Calculated properties

Q: What does r2SCAN give for orthorhombic MgTi3N4 in Cmmm, orthorhombic?
A: The bandwidth of hyperbolic dispersion is 0.00 eV, the CIELAB chroma C*ab is 10, the lightness in CIE L*a*b* colour space is 51, the CIELAB a* is 1, the color coordinate b* is -10 and the smallest eigenvalue of the plasma frequency tensor is 4.97 eV.

Q: What does r2SCAN give for Mo5SiB2 T2 phase?
A: The bandwidth of hyperbolic dispersion is 0.00 eV, the CIELAB chroma C*ab is 8, the lightness in CIE L*a*b* colour space is 79, the CIELAB a* is 4, the color coordinate b* is 7 and the smallest eigenvalue of the plasma frequency tensor is 4.61 eV.